Computed values

Ta2Mo3C2N3 (P3m1)
functional: PBEsol
mean density of states in a window of roughly ±0.2 eV centred on E_F: 0.207 states/eV per atom

Ta2Nb3V (R-3m)
functional: PBEsol
mean density of states in a window of roughly ±0.2 eV centred on E_F: 0.922 states/eV per atom

TaRuCo (P63/mmc), at 9 GPa
functional: r²SCAN+rVV10
mean density of states in a window of roughly ±0.2 eV centred on E_F: 0.590 states/eV per atom

Co3Ag2Ni (C2/m)
functional: PBEsol
mean density of states in a window of roughly ±0.2 eV centred on E_F: 1.024 states/eV per atom
spin polarisation near the Fermi level: -65.62 %
G_Hill: 68.75 GPa
E_VRH: 182.6 GPa
maximum local spin moment: 1.735 μ_B
ν_VRH: 0.328

ScPtLi2 (P4/mmm), at 10 GPa
functional: PBEsol
mean density of states in a window of roughly ±0.2 eV centred on E_F: 0.553 states/eV per atom
mean Fermi speed: 4.346 10⁵ m/s

Mo6PtIr (Pm-3)
functional: BEEF-vdW
mean density of states in a window of roughly ±0.2 eV centred on E_F: 1.298 states/eV per atom

KAgSbCl6 (C2)
functional: r²SCAN+SOC
remark: doubtful: the average over energy may be far from the value at the Fermi level itself, and can even change the other way
mean density of states in a window of roughly ±0.2 eV centred on E_F: 0.600 states/eV per atom

Ti4SnC2Se (P-6m2)
functional: optB86b-vdW
mean density of states in a window of roughly ±0.2 eV centred on E_F: 0.456 states/eV per atom

Ru5Ag3 (Amm2)
functional: HSE06
mean density of states in a window of roughly ±0.2 eV centred on E_F: 0.697 states/eV per atom

Nb2WB6 (R-3m), on the lattice of Mo2WB6
functional: PBEsol
mean density of states in a window of roughly ±0.2 eV centred on E_F: 0.390 states/eV per atom

Sr2MgAlIn2 (Cm), +2.25% uniaxial strain along [010]
functional: HSEsol+SOC
mean density of states in a window of roughly ±0.2 eV centred on E_F: 0.343 states/eV per atom
E(ε) − E(0): 3.080 meV/atom
uniaxial stress (tension positive): 1.406 GPa

Fe2NiGa inverse Heusler alloy
functional: r²SCAN+rVV10
mean density of states in a window of roughly ±0.2 eV centred on E_F: 0.463 states/eV per atom
mean Fermi speed: 4.586 10⁵ m/s
spin polarisation near the Fermi level: -20.60 %
maximum local spin moment: 2.867 μ_B

TiV3 (P4/nmm)
functional: LDA
mean density of states in a window of roughly ±0.2 eV centred on E_F: 1.700 states/eV per atom

TaNiSi (F-43m)
functional: HSE12s
mean density of states in a window of roughly ±0.2 eV centred on E_F: 0.503 states/eV per atom
mean Fermi speed: 5.194 10⁵ m/s
G_Hill: 84.69 GPa
E_VRH: 223.8 GPa
C11: 312.0 GPa
C12: 156.8 GPa

Pd4S (P-421c), +2% uniaxial strain along [110], other dimensions held
functional: r2SCAN
mean density of states in a window of roughly ±0.2 eV centred on E_F: 0.519 states/eV per atom
E(ε) − E(0): 3.859 meV/atom
uniaxial stress (tension positive): 3.969 GPa

hexagonal NbB2, +0.8% biaxial strain in the (10-10) plane
functional: r2SCAN
mean density of states in a window of roughly ±0.2 eV centred on E_F: 0.338 states/eV per atom
mean Fermi speed: 8.427 10⁵ m/s
E(ε) − E(0): 2.310 meV/atom
average in-plane stress (tensile positive): 4.991 GPa